ωB97M-V/C-PCM//B3LYP-D4 run on aqueous cleavage of the Si-O bond of Si(NH2)2(OH)-OSiH3 (a cluster model of silicon oxynitride) by HO2⁻ (keeping its O-O bond), 3 further explicit waters, etchant at 1 mol/L, associative path (remark: this method missed its lab check) finished: Gibbs free energy of the reactant complex relative to the separated reactants at 25 °C = 1.3 kJ/mol, Gibbs free energy of the first transition state (Si-O bond formation and H transfer) relative to the separated reactants at 25 °C = 46.0 kJ/mol, relative Gibbs energy of intermediate 1 (adduct, 25 °C, separated reactants = 0) = 11.5 kJ/mol, Gibbs energy ΔG of transition state 2 (transfer of hydrogen) relative to the infinitely separated reactants at 25 °C = 19.5 kJ/mol, ΔG(separated reactants → adduct Int2) at 25 °C = -4.7 kJ/mol, Gibbs free energy of TS3 (Si-O bond formation) relative to the separated reactants at 25 °C = 43.6 kJ/mol
rev-vdW-DF2 run on bare W(110), ordered monolayer of the phosphonic acid C18H39O3P (R-PO(OH)2 → RPO3H* + ½ H2, R = octadecyl), 4.72 molecules per nm², 1 per cell finished: total number of gauche linkages in the tails = 0 per cell, average number of molecule–surface bonds = 3 per molecule, mean bond length between adsorbate O and surface W = 2.27 Å
DFT (r2SCAN) run on amorphous In-Ga-Zn-O (In:Ga:Zn = 2:1:3), Zn atom (bonded to 5 O; 3.41 Å from the defect) at an O vacancy (charge 0; the missing O was bonded to 1 In, 1 Ga and 2 Zn; nearest metals Zn at 1.6 Å, Zn at 1.6 Å, In at 2.0 Å, Ga at 2.3 Å and Zn at 3.3 Å) (remark: such values missed their lab check; a learned potential made the glass) finished: nuclear quadrupole coupling constant C_Q of ⁶⁷Zn = -20.5 MHz, asymmetry ηQ of the quadrupole coupling tensor = 0.82
DD-PBE0 on HSE06 geometries run on carbon [Fd-3m], C self-interstitial neighboring As at a substitutional site, charge 0, spin 1/2, about Cs symmetry, nucleus: As with 5 C at 1.79 to 2.01 Å, part of the defect, 2.41 Å from the atom with the most spin (remark: its atoms moved far from the named sites; the isotropic part lacks core polarization) finished: isotropic part of the ⁷⁵As hyperfine interaction = 2.71 MHz, ⁷⁵As anisotropic hyperfine constant b (A∥ = a + 2b) = 0.70 MHz
DD-PBE0 on HSE06 geometries run on diamond-cubic Ge [Fd-3m], W on Ge's site, at the measured lattice, charge 0, spin 1, about Td symmetry, nucleus: W with 4 Ge at 2.48 Å, part of the defect and with the most spin (remark: transition-metal guests' couplings missed their lab check; much of the isotropic part may be the PAW potential's error; the PAW potential made test molecules' isotropic parts too large; the orbital term is left out, and may be large; the isotropic part lacks core polarization) finished: tungsten-183 isotropic HFCC = -43.9 MHz
DFT (r2SCAN) run on Pt [Fm-3m], Ni on Pt's site at the intrinsic stacking fault on (111) finished: magnetic moment of the nickel atom on the lattice site closest to the fault = 1.25 Bohr magnetons, local magnetic moment on Ni in the bulk-like region away from the fault = 1.25 Bohr magnetons
DFT (r2SCAN) run on amorphous In-Ga-Zn oxide (In:Ga:Zn = 1:4:1), Ga atom (neighbours O at 1.88, 1.90, 1.94 and 2.34 Å; nearest metal Zn at 2.84 Å; 1.65 Å from the defect) with the most spin in its sphere at an O vacancy (charge +1; the missing O was bonded to 2 Ga and 1 Zn; nearest metals Ga at 1.7 Å, Zn at 1.7 Å, Ga at 2.9 Å, Ga at 3.1 Å and Ga at 3.3 Å) (remark: not checked against measurements; a learned potential made the glass; this method's Ga and In couplings were 30 to 70% too small in two measured radicals; the isotropic part lacks core polarization; this form is never the stable one in HSE06) finished: ⁶⁹Ga isotropic HFC constant = 2391 MHz, gallium-69 principal hyperfine value of least magnitude = 2332 MHz, principal value of A(⁶⁹Ga) with the second-largest magnitude = 2335 MHz, largest-magnitude ⁶⁹Ga A-tensor principal component = 2506 MHz
HSE06 ΔSCF on r²SCAN+rVV10 geometries run on hydroxylated wurtzite ZnO(0001), with 5.6 bridging OH per nm², surface O atom (bonded to H and Zn; accepting an H bond from O; 0.6 Å above the adsorbate-free surface's top heavy atom) beside the adsorbed product of the step O-SnMe3* + H2O → O-SnMe2(OH)* + CH4 (earlier: SnMe4 binds at O-H and loses Me as CH4), coverage 0.92 per nm² (remark: its lab check passed, but had no case like this; the slab has an unscreened polarization field; the slab's own field lowers the top's lines by roughly 0.2 eV against the substrate's; the product may have lower forms) finished: EB(O 1s) (adsorbate-free surface E_vac = 0, calibrated to one experimental line) = 534.07 eV, oxygen 1s core-electron binding energy shift (ΔCEBE) from the same level in the substrate = 0.95 eV
rev-vdW-DF2 run on Si(100)-(2×1)-H phase with all dimers doubly occupied as H–Si–Si–H, band of the skeletal bend at CH bonded to two C and Si (mixed with the Si-C stretch of CH bonded to two C and Si; bend of CH bonded to two C; the lower in wavenumber of 2 such; one mode per cell) at the reacting site after the step Si-H* + CoCp2 → Si-C5H5* + CoH(C5H5), 1.2 nm² cell (remark: not checked against measurements; the product may have lower forms) finished: IR band intensity per simulation cell (electric field along the surface normal) = 22 km/mol
hybrid DFT (HSE06) run on ferroelectric orthorhombic hafnium dioxide, H interstitial neighboring a N-for-O substitution, charge +1, spin 1/2, on the O site with 3 Hf at a mean 2.10 Å, about C1 symmetry, nucleus: O with 3 Hf at 2.05 to 2.14 Å, 2.88 Å from the atom with the most spin (remark: this charge is never the stable one; the electron may be partly the host's own) finished: ¹⁷O isotropic hyperfine coupling constant = -3.54 MHz, electron–nuclear dipolar coupling constant T for ¹⁷O (A∥ = A_iso + 2T) = -4.17 MHz, oxygen-17 quadrupole coupling constant (QCC) = 1.38 MHz, asymmetry of the EFG tensor = 0.79, atomic spin population (Voronoi partitioning) = 0.024 electrons, s-orbital spin population in the atom's PAW sphere = 0.001 electrons
hybrid DFT (HSE06) run on hexagonal lanthanum(III) oxide, Sr-for-La substitution neighboring a F-for-O substitution, in its lowest form at each charge (remark: the pair may not be bound; its two charges lie on unlike sites or axes; not checked against measurements) finished: (0/-2) charge transition level above the VBM at -1.5% hydrostatic volume change = 5.183 eV, (0/-2) charge transition level above the VBM at +1.5% hydrostatic volume change = 5.146 eV, CTL (0/-2) referenced to the valence band edge, -2% in-plane biaxial strain on (001) = 5.177 eV, CTL (0/-2) referenced to the valence band edge, +2% in-plane biaxial strain on (001) = 5.029 eV, thermodynamic transition level (0/-2) relative to the valence band maximum, uniaxial stress along [100] giving -1% strain, energetically preferred orientation = 5.138 eV, thermodynamic transition level (0/-2) relative to the valence band maximum, uniaxial stress along [100] giving +1% strain, energetically preferred orientation = 5.148 eV
LAK on r²SCAN geometries run on amorphous In-Ga-Zn-O (In:Ga:Zn = 1:1:4), Zn atom (bonded to 4 O and 1 H; to 5 O without the defect; 1.69 Å from the defect) at an O vacancy holding one H (charge -1; as H on metal; the missing O was bonded to 1 Ga and 2 Zn; nearest metals Ga at 1.6 Å, Zn at 1.7 Å, Zn at 2.3 Å, Zn at 3.1 Å and Zn at 3.2 Å) (remark: such values missed their lab check; a learned potential made the glass; metals trap two of the electrons, and in HSE06 such forms are almost never as stable as charge +1) finished: nuclear quadrupole coupling constant C_Q of ⁶⁷Zn = -27.2 MHz
LAK on r²SCAN geometries run on amorphous Ga-Zn-O with Ga:Zn = 2:1, Ga atom (bonded to 4 O; to 5 O without the defect; 2.22 Å from the defect) at an O vacancy (charge 0; the missing O was bonded to 2 Ga and 2 Zn; nearest metals Zn at 2.1 Å, Ga at 2.2 Å, Ga at 2.2 Å, Zn at 2.3 Å and Ga at 3.5 Å) (remark: such values missed their lab check; a learned potential made the glass) finished: nuclear quadrupole coupling constant C_Q of ⁷¹Ga = -18.6 MHz
r²SCAN molecular dynamics run on reconstructed amorphous SiO2 surface with free OH, with 2.8 HCl/nm² added, recoil ejection of H from the surface, kick along the outward normal to the H atom and not to its ligands, which has 1 H-Cl bond to the surface or its ligands and lies 0.90 Å below the highest atom, 1.45 nm² cell at 0 K (remark: not checked against measurements; may be off, as the trajectory didn't conserve energy well; a learned potential made the glass; from the kinematics of one elastic head-on hit from behind, so not a sputtering threshold) finished: lowest helium ion kinetic energy that can impart the threshold recoil = 7.48 eV, lowest neon ion kinetic energy that can impart the threshold recoil = 26.5 eV, lowest argon ion kinetic energy that can impart the threshold recoil = 50.1 eV, lowest krypton ion kinetic energy that can impart the threshold recoil = 102 eV, lowest xenon ion kinetic energy that can impart the threshold recoil = 159 eV, lowest primary electron energy able to impart the threshold recoil = 2.21 keV
r²SCAN ΔSCF on r²SCAN+rVV10 geometries run on bare In0.5Ga0.5As(110), C atom (bonded to H and 2 C) of intact adsorbed acetylacetone (enol), coverage 0.69 per nm² (remark: not checked against measurements; the alloy is an ordered stand-in; less sure, as electrons probably drifted into a level that the hole pulls down) finished: C 1s binding energy shift relative to C bonded to H and 2 C in gas-phase acetylacetone = -0.21 eV, final-state (screening) part of the C 1s shift (relative to C bonded to H and 2 C in gaseous Hacac) = -1.71 eV
HSE06-D3(BJ)//r²SCAN+rVV10 run on hydroxylated anatase TiO2(001) with 4.7 terminal OH/nm², reaction O-Ti(NMe2)3* → O-Ti(NMe2)(NMeCH2)* + HNMe2 (hydrogen transfer between ligands; following O-H* + Ti(NMe2)4 → O-Ti(NMe2)3* + HNMe2; the grafted Ti is bonded to one O of the surface), 1.28 nm² cell (remark: not checked against measurements; the starting surface has a lower form) finished: activation energy Ea = 1.60 eV, backward barrier from the adsorbed products = 0.68 eV
harmonic transition-state theory on rev-vdW-DF2 run on the reaction CH2CH* + O* → CH2C* + OH* on Rh(100) (remark: this method missed its lab check on barriers) finished: log₁₀(k1/s⁻¹), forward step, per site with θ = 1 for each adsorbed reactant, T = 200 °C = 3.4, log₁₀(k1/s⁻¹), forward step, per site with θ = 1 for each adsorbed reactant, T = 300 °C = 5.0, log₁₀(k1/s⁻¹), forward step, per site with θ = 1 for each adsorbed reactant, T = 400 °C = 6.2, log10 of the reverse rate coefficient in s⁻¹ per surface site at 300 °C, for unit coverages of the reacting species = 2.0
G0W0@ωB97X-D3(BJ)//ωB97X-D3(BJ) run on gaseous Pt(OH)(dmap), name: (1-dimethylamino-2-propoxo)(hydroxo)platinum (remark: not checked against measurements) finished: IE of occupied level 1, numbered from the top with degenerate levels merged = 7.8 eV, IE of occupied level 2, numbered from the top with degenerate levels merged = 8.2 eV, IE of occupied level 3, numbered from the top with degenerate levels merged = 8.7 eV, IE of occupied level 4, numbered from the top with degenerate levels merged = 10.1 eV, IE of occupied level 5, numbered from the top with degenerate levels merged = 10.5 eV, IE of occupied level 6, numbered from the top with degenerate levels merged = 10.9 eV
r²SCAN+rVV10 run on organosilicate glass (SiCOH) with one methyl group to three Si (modelled as Si30C10O55H30), reaction Si-CH3 + CH3OH → Si-OCH3 + CH4 of one molecule with one Si-CH3 bond, at one 1.83 Å bond picked for a low product, with the attacked Si bonded to 3 O and 1 C, and the leaving C to 3 H and 1 Si at angles of 110°, 111° and 112° to the bond (remark: barely checked against measurements; the glass is a bond-switching model; probably about 0.2 eV too low, to judge by coupled cluster on molecules) finished: E(TS) − E(free molecule) − E(empty glass) = 1.81 eV, reaction barrier measured from the molecule's most stable state beside the bond = 2.25 eV
r²SCAN on HSE06 geometries run on HfZrO4 [Pc], F on O's site next to F on O's site, polar orthorhombic phase, Hf and Zr in alternate (001) planes, charge +1, spin 1/2, on the O site with 1 Hf and 2 Zr at a mean 2.11 Å and the O site with 2 Hf and 1 Zr at a mean 2.11 Å, about C1 symmetry, nucleus: F with 2 Zr at 2.18 to 2.30 Å, 1 Hf at 2.23 Å and 1 O at 2.47 Å, part of the defect, 2.18 Å from the atom with the most spin (remark: this charge is never the stable one; in a test radical the isotropic part was over 25% off the all-electron value) finished: isotropic part of the fluorine-19 hyperfine coupling = 9.24 MHz, axial component b of the fluorine-19 hyperfine interaction (A∥ = a_iso + 2b) = 11.1 MHz
DFT (r2SCAN) run on wurtzite ZnO with Y on 12.5% of the cation sites and compensating vacancies on 6.25% of the cation sites, stress-free, one quasi-random Zn39Y6O48 cell (remark: not checked against measurements) finished: ε⊥^S (static, E ⊥ c) = 11.38, static dielectric constant along c at fixed strain = 10.98
r²SCAN+rVV10 run on pristine Ta(110), C atom (in CH3; bonded to 3 H, and to 3 Ta of the surface) of the adsorbed product of the step GaMe3 → GaMe2* + Me*, coverage 0.81 per nm² (remark: the product may have lower forms) finished: length of the shortest carbon–hydrogen bond = 1.11 Å, longest C–H bond = 1.12 Å, d_min(C_ads–Ta_surf) = 2.39 Å, longest C–Ta bond length to the surface = 2.45 Å, height above the topmost non-hydrogen atom of the adsorbate-free surface = 1.7 Å
hybrid DFT (HSE06) run on zircon-type ZrSiO4, Si vacancy neighboring the O vacancy, charge -1, spin 1/2, about C1 symmetry, nucleus: Zr with 8 O at 1.92 to 2.38 Å, 4.51 Å from the atom with the most spin (remark: this charge is never the stable one; the isotropic part is numerically unsure by about 3 MHz; the isotropic part lacks core polarization) finished: A(⁹¹Zr) principal value (smallest in magnitude) = -3.13 MHz, zirconium-91 principal hyperfine coupling (intermediate in magnitude) = -3.27 MHz, ⁹¹Zr hyperfine interaction tensor eigenvalue of greatest magnitude = -5.27 MHz
optB88-vdW//rev-vdW-DF2 run on transfer of CH2CHCHCH from adsorbed Ir(CH2CHCHCH) to the Ir(100) surface, leaving an Ir adatom (remark: this method puts whole depositions too far uphill) finished: reaction energy with each species adsorbed separately = -0.25 eV
DFT-PBEsol run on bare Mo(110), band of the antisymmetric W-Cl stretch of Cl bonded to Mo and W (one mode per cell) at the reacting site after the step WCl5 → WCl4* + Cl*, 1.1 nm² cell (remark: such values missed their lab check in r2SCAN+rVV10; the product may have lower forms) finished: band position (harmonic approximation) = 311 cm⁻¹
rev-vdW-DF2 on r²SCAN+rVV10 geometries run on GeS2 in non-crystalline form, reaction S-S + CH3OH → S-OCH3 + H-S of one molecule with one S-S bond, lowest found in a search over such bonds (remark: the same calculation in r2SCAN+rVV10 missed its lab check on reaction energies; a learned potential made the glass) finished: ΔE_rxn (vs. free molecule + empty glass, negative = favourable) = 0.50 eV
TASK on r²SCAN geometries run on Si3Ge (space group P-4m2) in which Mn replaces 6.25% of the Ge atoms (7.5×10²⁰ cm⁻³), ordered alloy, periodic array of neutral dopants, at the undoped r2SCAN lattice, no spin-orbit coupling (remark: not checked against measurements; its carriers are neither clearly free nor bound) finished: shift upon doping of the lowest component of the split minority-spin CBM = 0.013 eV, spectral weight (SW) of the lowest-energy minority-spin level arising from CBM splitting = 73 %, shift of the second-lowest minority-spin CBM-derived level upon doping = 0.372 eV, minority-spin spectral weight carried by the second-lowest level arising from the splitting of the conduction band minimum (CBM) = 18 %
r²SCAN+rVV10 run on pristine Si0.5Ge0.5(100) with buckled dimers in a p(2×2) arrangement, C atom (in C4H10AlO; bonded to 3 H and C; one of 2 alike) of reacted AlMe2(OiPr) (split into C4H10AlO (on Ge and Si) and CH3 (on Si)), coverage 0.82 per nm² (remark: one random arrangement of the alloy; other products may be lower) finished: bonded C–H distance = 1.09 Å, internuclear distance of the carbon-carbon bond = 1.51 Å, height above the topmost non-hydrogen atom of the adsorbate-free surface = 2.3 Å
HSE06 on r²SCAN+rVV10 geometries run on Sc-doped polar orthorhombic Hf0.25Zr0.75O2 (Pca2₁) with Sc on 12.5% of cation sites and charge-compensating vacancies on 3.12% of O sites, stress-free, one quasi-random Zr21Hf7Sc4O62 cell, uniform polarization reversal with oxygen crossing the cation planes, through Pbcm (remark: not checked against measurements) finished: transition-state energy for polarization switching, relative to the initial polar state = 195.7 meV per formula unit
hybrid DFT (HSE06) run on Cl on O's site in amorphous In-Ga-Zn oxide (In:Ga:Zn = 4:2:3) (remark: a learned potential made the glass; not checked against measurements; some of its traps are shallow in r2SCAN, and may ionise in a larger cell) finished: standard deviation over sites of the Fermi level at which charge states +1 and -1 have equal formation energy = 0.13 eV
DFT (LDA) run on antipolar orthorhombic (Pbca) Hf0.5Zr0.5O2 with La on 3.12% of the cation sites and F on 1.56% of the anion sites, stress-free, one quasi-random Zr16Hf15LaO63F cell (remark: not checked against measurements) finished: smallest pseudocubic lattice constant = 4.993 Å, intermediate axis length of the pseudocubic unit cell = 5.040 Å, largest pseudocubic lattice parameter = 5.206 Å
HSE06 on r²SCAN+rVV10 geometries run on Mg/W co-doped orthorhombic Pbcn HfO2 with 6.25% Mg and 6.25% W on the cation sites, stress-free, one quasi-random Hf28Mg2W2O64 cell (remark: not checked against measurements) finished: ΔE relative to the polar Pca2_1 phase = -29.3 meV per formula unit